Simulation summary

ion-pair production in the gas phase (e + FCO → CF⁺ + O⁻ + e); PBE0-D3(BJ)//ωB97X-D3(BJ) (remark: not checked against measurements); thermodynamic threshold energy at 0 K 15.01 eV
Ru(0001) surface with a 1/4 ML p(2×2) oxygen adlayer in hcp hollow sites, B atom (bonded to 3 Cl, and to Ru of the surface) of intact adsorbed BCl3, adsorbed at a surface density of 0.99 × 10¹⁴ per cm²; RPBE ΔSCF on r2SCAN+rVV10 geometries (remark: not checked against measurements; at best metastable, as a reacted form is lower); work-function-corrected B 1s binding energy shift vs. B with 3 bonded Cl neighbours in BCl3 vapour (Φ of the adsorbate-free surface added) -3.74 eV
the reaction Mo((CH3)3CN)2(C2H5)Cl* → Mo((CH3)3CN)2(C2H4)Cl* + H* on Mo(110); r2SCAN+rVV10//rev-vdW-DF2 (remark: the same calculation in rev-vdW-DF2 missed its lab check; a bond is so stretched that an adsorbate may be little more than its pieces); E_TS − E_IS, with the adsorbed reactant as initial state 0.48 eV
substitutional Mg at the Al site 5.5 Å below the Al-terminated γ-TiAl(110) surface, hkl relative to the axes of the 4-atom unit cell; BEEF-vdW on rescaled rev-vdW-DF2 geometries (remark: the same calculation in rev-vdW-DF2 missed its lab check on pure metals); substitution energy E_sub (Mg on the Al site, elemental solid reference states) 1.37 eV
zircon-type ZrSiO4, phosphorus on the silicon site (P(Si)), chemical potentials referenced to the elemental phases; r2SCAN with HSE06 band edges (remark: not checked against measurements); midgap formation energy 1.51 eV; thermodynamically stable charge state at E_F = E_VBM + E_g/2 1 e
GaAs, interstitial silver (Ag(i)); DD-RSH-CAM + a hydrogenic model with r2SCAN's band mass (remark: a lower state may be missing; spin-orbit coupling matters here, and is left out; less sure for a partly filled d or f shell; this method missed its lab check); donor level (+1/0) above E_v 1.57 eV; donor level (+1/0) below E_c 0.00 eV
splitting of the silicon model compound SiH2(OH)-SiH2OH at the Si-Si bond by HF in water, 3 additional explicit water molecules, 1 M etchant, associative mechanism; PBE0-D3(BJ)/SMD//B3LYP-D4 (remark: this method missed its lab check); G_rel of the reactant complex (RC) at 25 °C, with the infinitely separated reactants set to zero 9.9 kJ mol⁻¹; first transition-state free energy referenced to the reactants at infinite separation (silicon–fluorine bond formation, 25 °C) 52.2 kJ mol⁻¹; relative Gibbs energy of intermediate 1 (adduct, 25 °C, separated reactants = 0) 45.1 kJ mol⁻¹; G_rel of the second TS (Si–Si bond rupture, 25 °C, zero at the isolated reactants) 74.8 kJ mol⁻¹; ΔG(separated reactants → Int2) at 25 °C, with the bond cleaved and a new substituent on the central atom 57.9 kJ mol⁻¹; ΔG(TS3, 4 H transfers) vs. separated reactants at 25 °C 65.6 kJ mol⁻¹
[Ta(SO4)2(OH)(H2O)3]⁰(aq), dodecahedral, singlet, ligand bound by 4 sulfuryl O; ligand, in any protonation state: sulfate; ωB97M-V/SMD//B3LYP-D4 with no outer waters; IAO charge on Ta 1.99 e; average IAO charge per SO4 ligand -1.23 e; IAO group charge averaged over the water ligands 0.26 e; partial charge on the hydroxide ligand from intrinsic atomic orbital analysis -0.30 e; intrinsic atomic orbital (IAO) charge of the most positive hydrogen 0.458 e
a-In–Ga–Zn–O with cation ratio In:Ga:Zn = 4:2:3, In atom (bonded to 5 O; 2.78 Å from the defect) at interstitial H (charge -1; as H on metal; nearest metals In at 1.8 Å, Zn at 2.3 Å, In at 2.8 Å, Zn at 3.0 Å and Zn at 3.1 Å); r²SCAN (remark: not checked against measurements; a learned potential made the glass; usually not the lowest form at this charge; without the cell's charged background, about 0.2 eV higher per unit of positive charge; with the core hole its sign may differ); initial-state In 1s binding energy relative to the average for indium in the defect-free film 0.02 eV; initial-state In 1s core-level binding energy shift relative to the same atom in the defect-free structure 0.27 eV
a-In–Ga–Zn–O with cation ratio In:Ga:Zn = 2:2:1, Ga atom (bonded to 4 O at 1.79 to 1.88 Å), quenched structure 5, no defects; r²SCAN (remark: such values missed their lab check; a learned potential made the glass; the sign means little, as η is near 1); ⁷¹Ga quadrupole coupling constant (C_Q) -17.7 MHz; η (EFG) 0.90
wurtzite Ga0.75Sc0.25N with 33.3% Al on the cation sublattice, cell and ions relaxed to zero stress, one Ga20Al16Sc12N48 SQS cell, single ferroelectric domain; r2SCAN+rVV10; frozen-ion piezoelectric constant e33 -0.73 C m⁻²; internal-relaxation part of the piezoelectric stress coefficient e33 2.56 C m⁻²; clamped-ion elastic stiffness C33 387 GPa
gaseous CF3COF, name: trifluoroacetyl fluoride; CCSD(T)//ωB97X-D3(BJ); IE_v 13.10 eV; ionization energy (adiabatic) 12.40 eV; EA_adiab 0.45 eV